First-principles data

r2SCAN+rVV10 predicts that a normal As-As bond close to the interface between Al2O3 and the As-terminated GaAs(001) surface (1.0 Å into the GaAs from interface 1, the upper As-terminated (001) face of GaAs against Al2O3, total charge 0, reaction: As-As + NH3 → As-NH2 + H-As) (remark: one path at one site in one model; the products have a lower arrangement; not checked against measurements) has an E_FS − E(site⁰) − E(NH3, gas) of 0.90 eV.